compound & case & theory & remark & isotropic ²⁷Al HFCC [MHz] & ²⁷Al anisotropic hyperfine constant b (A∥ = a + 2b) [MHz] \\
\hline
aluminum nitride & Ti–Ga complex (Ti$_{\mathrm{Al}}$–Ga$_{\mathrm{Al}}$), charge 0, spin 1/2, about C1 symmetry, nucleus: Al with 4 N at 1.88 to 1.90 Å, 3.0 Å from the atom with the most spin & DD-PBE0 on HSE06 geometries & the isotropic part lacks core polarization & 9.64 & 0.65 \\